Computed values

| Crystal | Case | Theory | Remark | ETS relative to the separated reactants [eV] | ETS − EIS, with the adsorbed state as initial state (IS) [eV] | Reaction energy to the adsorbed products, relative to the separated reactants [eV] | Reaction energy between isolated reactants and isolated products [eV] |
|---|---|---|---|---|---|---|---|
| wurtzite-type CoO(0001) surface with a bridging OH coverage of 5.7 nm⁻² (model of the native oxide of Co) | reaction [C6H5N]H* + Hf(NMe2)4 → [C6H5N]Hf(NMe2)3* + HNMe2 (Hf(NMe2)4 = tetrakis(dimethylamido)hafnium) at a full inhibitor layer of aniline (bound by aniline + OH* → C6H6N* + H2O; 3.6 per nm²), 1.40 nm² surface unit cell | optB88-vdW//r2SCAN+rVV10 | not checked against measurements; this method nearly closes the oxide's gap | 1.37 | 2.40 | 1.39 | 1.06 |